{"compound": "silicon (100) (clean p(2×2) buckled-dimer starting surface, added fluorine coverage 13.5 nm⁻²)", "system": "one impact of a neutral 15 eV Ar atom, incident along the normal, on a line that passes 0.72 Å from F 1.0 Å above the top and 1.81 Å from Si 0.2 Å below the top, slab at 0 K, at the moment of the greatest force on the projectile", "method": "DFT-r2SCAN", "remark": "not checked against measurements; one trajectory, not a mean", "relative potential energy (reference: substrate at rest, projectile far from the surface) [eV]": 5.68}
{"compound": "pristine Mo(110)", "system": "one impact of a neutral 75 eV Ar atom, incident along the normal, aimed at a point 0.1 Å from the highest Mo atom, on a line that passes 0.10 Å from Mo at the top and 1.47 Å from Mo 2.1 Å below the top, slab at 0 K, at the moment of the greatest force on the projectile", "method": "r2SCAN+rVV10 on r2SCAN geometries", "remark": "not checked against measurements; one trajectory, not a mean", "relative potential energy (reference: substrate at rest, projectile far from the surface) [eV]": 54.02}
{"compound": "rearranged form of bare β-Si3N4(0001)", "system": "one impact of a neutral 25 eV Br atom, incident along the normal, aimed at a point 0.1 Å from the highest Si atom, on a line that passes 0.10 Å from Si 0.6 Å below the top and 1.66 Å from N at the top, slab at 0 K, at the moment of the greatest force on the projectile", "method": "r2SCAN+rVV10 on r2SCAN geometries", "remark": "not checked against measurements; one trajectory, not a mean", "relative potential energy (reference: substrate at rest, projectile far from the surface) [eV]": 9.48}
{"compound": "α-quartz SiO2(0001) with 9.7 geminal silanols per nm², after 6.3 exchanges per nm² of OH for Cl", "system": "one impact of a neutral 50 eV Ar atom, incident along the normal, on a line that passes 1.52 Å from Cl 0.7 Å above the top and 1.33 Å from O 2.2 Å below the top, slab at 0 K, at the moment of the greatest force on the projectile", "method": "PBEsol on r2SCAN geometries", "remark": "not checked against measurements; one trajectory, not a mean", "relative potential energy (reference: substrate at rest, projectile far from the surface) [eV]": 11.88}